{"compound": "Ge", "space_group": "I4_1/amd, no. 141", "system": "neutral F at an interstitial site (F_{i}), under +1% of biaxial strain in the (001) plane, 32-atom cell, from the pure elements", "method": "DFT (PBE)", "remark": "doubtful: it includes the strain energy of another functional's geometry", "defect formation energy [eV]": -1.66}
{"compound": "Mg2GaAl3O8", "space_group": "R-3m, no. 166", "system": "neutral Ga antisite on the Mg site (Ga_{Mg}), 28-atom cell, from the pure elements", "method": "r2SCAN+D3(BJ)", "remark": "doubtful: it includes the strain energy of another functional's geometry", "defect formation energy [eV]": 4.72}
{"compound": "SnSi7", "space_group": "R3, no. 146", "system": "neutral Sn vacancy (V_{Sn}), 32-atom cell, Si-rich", "method": "r2SCAN meta-GGA", "remark": "doubtful: it includes the strain energy of another functional's geometry", "defect formation energy [eV]": 3.58}
{"compound": "HfTaSe3Te", "space_group": "Pm, no. 6", "system": "neutral Se vacancy (V_{Se}) (site 4 of 6), 24-atom cell, from the pure elements", "method": "PET-MAD-S 1.6 (machine-learned potential)", "remark": "doubtful: it includes the strain energy of another functional's geometry", "defect formation energy [eV]": 3.72}
{"compound": "CdZnTe2", "space_group": "R3m, no. 160", "system": "neutral Te vacancy (V_{Te}) (next to 3 Cd and 1 Zn), 28-atom cell, from the pure elements", "method": "r2SCAN meta-GGA", "defect formation energy [eV]": 2.26}
{"compound": "Zr4Co4BiSb3", "space_group": "P-43m", "system": "neutral Zr vacancy (site 1 of 2), 24-atom cell, from the pure elements", "method": "rSCAN", "remark": "doubtful: it includes the strain energy of another functional's geometry", "defect formation energy [eV]": 3.94}
{"compound": "Ga2TeSe", "space_group": "P6_3mc, no. 186", "system": "neutral Te antisite on the Se site (Te_{Se}), 72-atom cell, from the pure elements", "method": "PBE+D3(BJ)", "defect formation energy [eV]": 0.42}
{"compound": "GaAlPSb", "space_group": "Cm, no. 8", "system": "neutral Sb vacancy (V_{Sb}), under -1.5% of biaxial strain in the (10-10) plane (on the ordered crystal's own axes), 36-atom cell, from the pure elements", "method": "PBEsol+D3", "remark": "doubtful: it includes the strain energy of another functional's geometry", "defect formation energy [eV]": 1.93}
{"compound": "Si5GeN8", "space_group": "Pm", "system": "neutral Si vacancy (site 1 of 5), 28-atom cell, from the pure elements", "method": "DFT (PBEsol)", "defect formation energy [eV]": 11.77}
{"compound": "zinc blende ZnS", "system": "neutral Cu at an interstitial site (Cu_{i}), 32-atom cell, Zn-rich", "method": "MACE-MPA-0 (machine-learned potential)", "defect formation energy [eV]": 1.36}
{"compound": "W2B", "space_group": "I4/mcm, no. 140", "system": "neutral W vacancy (V_{W}), 24-atom cell, B-rich", "method": "r2SCAN meta-GGA", "defect formation energy [eV]": 2.30}
{"compound": "cubic spinel ZnIn2O4", "system": "neutral Cu at an interstitial site (Cu_{i}), 28-atom cell, from the pure elements", "method": "DFT (PBEsol)", "remark": "doubtful: it includes the strain energy of another functional's geometry", "defect formation energy [eV]": 2.08}